Computed values

Q: What does PBEsol molecular dynamics give for one impact of a neutral 25 eV Ne atom on monolayer MoS₂ (θ = 0°, trajectory passing 1.44 Å from one outermost S and 1.89 Å from a second outermost S, substrate at 0 K) (remark: not checked against measurements; one trajectory, not a mean)?
A: The greatest recoil energy of any of the slab's atoms is 2.29 eV.